Simulation summary

DFT-r2SCAN gives LaPd5Ag2 (space group I4/mmm, no. 139) a hyperbolic bandwidth of 0.00 eV and an average interband dielectric loss factor ε″ over the 800–2500 nm band of 28.